| Formula | Space group | Method | Static dielectric constant κ |
|---|---|---|---|
| rhombohedral Ca₁₃Mg₈Te₇O₄₂ | #146 | r²SCAN | 28.6 |